Nb₂BS (P6₃/mmc) | r²SCAN | shear elastic modulus: 126 GPa | Young's modulus: 309 GPa
SnPdS (P2₁3) | a model fitted to full electron-phonon transport (PBEsol, on bands fitted to HSE06's, with spin-orbit coupling) (remark: not converged) | optimised power factor S²σ for hole doping (directional mean, model calibrated on full matrix elements): 52 μW/(cm K²)
Cu₂AgPS₄ (Pmn2₁) | r2SCAN+rVV10 | total magnetic moment per atom: 0.0 μB/atom
MgSnO3 (R3c) | an optimally tuned hybrid (PBE-based, with a spin-orbit correction) | excess of the minimum direct energy gap over E_g as predicted by the optimally tuned hybrid: 0.11 eV
CuGd₃O₆ (P1̄) | r2SCAN+U | position of the strongest infrared absorption line: 313 1/cm | integrated molar absorption coefficient of the strongest IR line: 1507 km/mol per formula unit | volume-normalized sum of all IR mode intensities: 55.05 km/mol per Å³ | fraction of the total IR intensity in the strongest line: 20 % | frequency of the highest optical mode at q = 0 neglecting LO–TO splitting: 629 1/cm
Ta₂Mn₃O₈ (I4₁/a) | r2SCAN+U | formation enthalpy: -2.7 eV per atom
HfTe (P4/nmm) | r²SCAN | bulk modulus K: 43 GPa
Sr2RuTaO6 (C2/m), (11-2) surface | r²SCAN | γ_surf: 1.5 J m-2
ScMnSi (P-62m) | r²SCAN | formation enthalpy: -0.7 eV per atom
V₃Ti₂C₄ (C2/m) | r2SCAN, for the best-conducting or the mean polarisation (remark: above a zero of ε1 at 0.84 eV that is too damped to count) | energy ħω_pl of the lowest plasma resonance (highest-conductivity or mean polarisation): 12.23 eV
β-PbTeO₃ | perturbation theory (r2SCAN) | high-frequency dielectric constant used as input to AMSET: 5.1
La4Mg3Co2 (P2/m) | r²SCAN | cell volume per atom: 27 Å3/atom